monoclinic ZrTi2PdSi4 (Pm), substitutional Au on the Pd site, 1-in-4 replacement; r²SCAN; density of states within about 0.4 eV of the Fermi level 0.564 states/eV per atom
tetragonal TiCoGa5 (P4/mmm); LDA; density of states within about 0.4 eV of the Fermi level 0.456 states/eV per atom
cubic Li3Au (Fm-3m); rSCAN; density of states within about 0.4 eV of the Fermi level 0.314 states/eV per atom
IrO2 (P42/mnm), F substituting for O, 1 in 16; PBEsol; density of states within about 0.4 eV of the Fermi level 0.453 states/eV per atom
trigonal GeSi3C3Sn (P3m1), neutral vacant Si site (next to 4 C), supercell of 32 atoms; r²SCAN; density of states within about 0.4 eV of the Fermi level 0.157 states/eV per atom
L12 Pt3In (Pm-3m), substitutional Ag on the In site, 1-in-8 replacement; PBEsol; density of states within about 0.4 eV of the Fermi level 0.724 states/eV per atom
Co3Al8 (C2/m); r²SCAN; density of states within about 0.4 eV of the Fermi level 0.357 states/eV per atom
tetragonal CSi3 (P-4m2); GFN1-xTB (tight binding); density of states within about 0.4 eV of the Fermi level 0.123 states/eV per atom
hexagonal TaNbC2 (P-6m2), neutral Ta self-interstitial, supercell of 32 atoms; PBEsol; density of states within about 0.4 eV of the Fermi level 0.386 states/eV per atom
tetragonal TiMoN (I-4m2), substitutional C on the N site (next to 2 Mo and 4 Ti), biaxial ε_∥ = +0.8% on (001), 25% C; r²SCAN; density of states within about 0.4 eV of the Fermi level 0.568 states/eV per atom
ScTe (P63/mmc); PBEsol; density of states within about 0.4 eV of the Fermi level 0.579 states/eV per atom
tetragonal MnCoFe5Ni (P4/mmm); PBE; density of states within about 0.4 eV of the Fermi level 1.110 states/eV per atom; spin polarisation near the Fermi level -10.21 %; largest spin moment on one atom 2.641 μB
hexagonal TaMo3S8 (P-6m2), substitutional N on the S site (site 4 of 4), with 12.5% nitrogen; rVV10; density of states within about 0.4 eV of the Fermi level 0.072 states/eV per atom
CsCl-type SiRu (Pm-3m), substitutional Hf on the Si site, 1-in-16 replacement; PBE; density of states within about 0.4 eV of the Fermi level 0.177 states/eV per atom
TaNb2C3 (P-3m1), Ti substituting for Nb, 1 in 8; optB88-vdW; density of states within about 0.4 eV of the Fermi level 0.356 states/eV per atom
monoclinic HfSnSe4 (P2/m); r²SCAN; density of states within about 0.4 eV of the Fermi level 0.163 states/eV per atom